{"formula": "W4SeS3Te4", "sg": "Pm", "xc": "optB88-vdW", "remark": "doubtful", "electron effective mass [m_e]": 0.72}
{"formula": "Rb2TaNbS6", "sg": "Imm2", "xc": "MACE-MPA-0+D3(BJ) (machine-learned potential)", "remark": "doubtful: it relaxed to a cell whose proportions differ from the given one's by over 8%", "volume [Å³ per atom]": 27}